DFT results

pyrochlore La2Zr2O7 by r2SCAN, fully quasi-harmonic → αV/3 at room temperature (r2SCAN, full QHA) 10.5 ppm/K; vs experimental value: linear thermal expansion coefficient 9.18 10⁻⁶/K